TASK predicts that an O vacancy with Mg in place of Hf beside it near the interface of amorphous HfO2 on amorphous SiO2 (1.2 Å into the amorphous HfO2 from interface 1) (remark: one site in one model; a metastable level in HSE06; a nearby site is lower; a lower state of another sort isn't counted; the same calculation in HSE06 missed its lab check) has a (-1/-2) charge transition level above the VBM of amorphous HfO2 of 4.29 eV.

r2SCAN meta-GGA gives oxygen-vacancy–hydrogen complex near the interface of an amorphous HfO2 film on amorphous Al2O3 (0.9 Å deep in a-HfO2, measured from interface 1) (remark: one site in one model; the glass itself may hold the carrier; includes a wider rearrangement of the stack; its depth differs with its charge; the same calculation in HSE06 missed its lab check) a (+1/-1) charge transition level above the VBM of amorphous HfO2 of 3.74 eV.